DFT results

CaWON2 (Pmc21), (010) surface, ending in O over Ca, from the bulk band edges | HSE06 | E_vac − E_CBM 3.12 eV
monoclinic La2Ti3O9 (31-3) surface (C2/m, no. 12), terminated by half a plane of O over La2Ti3O3, from the bulk band edges | r²SCAN | E_vac − E_CBM 4.29 eV
tetragonal cadmium diarsenide (100) surface (I4_122, no. 98), terminated by As over 2 Cd, from the bulk band edges | HSE06 | E_vac − E_CBM 4.57 eV
KBiP2S6 (P21), (100) surface, ending in S over S, from the bulk band edges | HSE06 | E_vac − E_CBM 3.47 eV
C2H20CuLi2N6O22P6 (P-1), (100) surface, ending in H2O over O, from the bulk band edges | HSE06 | E_vac − E_CBM 3.52 eV
orthorhombic strontium gallate (100) surface (Ama2, no. 40), terminated by GaO over O, from the bulk band edges | HSE06 | E_vac − E_CBM 4.47 eV
orthorhombic IrSbS (001) surface (Pca2_1, no. 29), terminated by Sb over Ir, from the bulk band edges | r²SCAN | E_vac − E_CBM 4.37 eV
monoclinic magnesium tungstate (001) surface (P2/c, no. 13), terminated by O over O and MgW, from the bulk band edges | HSE06 | E_vac − E_CBM 4.26 eV
Sr5Co2N4 (P4/ncc), (110) surface, ending in half a plane of Sr over CoN2, from the bulk band edges | r²SCAN | E_vac − E_CBM 2.56 eV
AgInSeS (Cc), (110) surface, ending in Ag over Se, from the bulk band edges | r2SCAN+rVV10 | E_vac − E_CBM 4.91 eV
La2MgPtO6 (P21/c), (111) surface, ending in O over 3 O, from the bulk band edges | HSE06 | E_vac − E_CBM 2.49 eV
triclinic Gd3BiO7 (010) surface (P-1, no. 2), terminated by O over O and 2 O, from the bulk band edges | HSE06 | E_vac − E_CBM 3.87 eV
Mn2HfWO8 (Cmmm), (010) surface, ending in 2 O over Mn2HfWO4, from the bulk band edges | r2SCAN+U | E_vac − E_CBM 5.60 eV
triclinic CrVMoO7 (010) surface (P-1, no. 2), terminated by O over CrO2, from the bulk band edges | HSE06 | E_vac − E_CBM 4.18 eV
rhombohedral Mg3WO6 (21-34) surface (R-3, no. 148), terminated by MgO over MgO2 and MgW2O5, from the bulk band edges | r²SCAN | E_vac − E_CBM 3.29 eV
orthorhombic stannous sulfate (101) surface (Pnma, no. 62), terminated by half a plane of Sn over 2 O, from the bulk band edges | HSE06 | E_vac − E_CBM 1.83 eV